First-principles data

[GGA-PBEsol] Fe2Ni (Cmmm): computed bandgap = 0.00 eV
[r²SCAN] In3AlN4 (Pm), +3% biaxial strain in the (001) plane: average electron effective mass = 0.09 m_e
[GGA-PBE] ordered Ge0.25Si0.75O2 (C2/m, No. 12), uniaxially strained by +2% along [001], zero transverse strain: hole effective mass mh* harmonically averaged over directions = 1.329 m_e
[PBE+D3(BJ)] MoSSe (P-6m2, No. 187), shear strain of +3.6% between the [1-100] and [11-20] directions: strain energy = 6.007 meV per atom, shearing stress = 2.898 GPa
[GGA-PBE] rutile (titanium(IV) oxide): D_calc = 4.135 g/cm³, mean nearest-neighbour distance = 1.962 angstrom, a = 4.648 angstrom, unit cell dimension c = 2.970 angstrom, closest interatomic contact involving titanium = 1.962 angstrom; vs lab value: density 4260 kg/m³, or 4.26 g/cm³ (rutile, 298 K), a = 4.584, c = 2.953 Å (rutile)
[SevenNet-l3i5 (machine-learned potential)] ZrMoSe8 (P422): enthalpy of formation = -0.52 eV per atom
[GGA-PBE] ZrSnSe4, sheet, lattice parameters set to ZrSnS4 values: computed bandgap = 0.00 eV
[PET-OMat-S (machine-learned potential)] SnBi (Fm-3m, No. 225): incompressibility = 49 GPa
[GGA-PBE] GaAl2N3 (P-3m1, No. 164), under biaxial strain of -1.2% in the (0001) plane: εzz (z normal to the (0001) plane) = 0.266 %
[WC] europium monotelluride (Fm-3m, No. 225), uniaxial strain ∥ [111]: +2%: largest atomic spin magnetic moment = 7.032 μB; vs lab value: unstrained EuTe (NaCl type, Fm-3m): ordered moment 6.94 μB (for Eu, extrapolated to 0 K)
[GGA-PBEsol] W3S4Se2, sheet, uniaxial strain of +1.5% parallel to the shortest primitive vector: strain energy = 2.666 meV per atom, in-plane uniaxial stress (+ tensile, − compressive) = 1.976 N/m
[HSE06@PBE] ordered W0.5Mo0.5Se2, sheet, -1.6% in-plane biaxial strain: computed direct gap Eg,dir = 2.037 eV
[optB88-vdW] titanium orthosilicate (C2, No. 5) (remark: doubtful): average electron effective mass = 2.03 m_e
[r²SCAN] In2AlPAs2 (Imm2): V/N = 25.5 Å³ per atom
[SevenNet-l3i5 (machine-learned potential)] silver metagermanate (Cmc21, No. 36): V/N = 15.1 Å³ per atom
[DFT-LDA] RbVCrO6 (Imma, No. 74): V/N = 12.6 Å³ per atom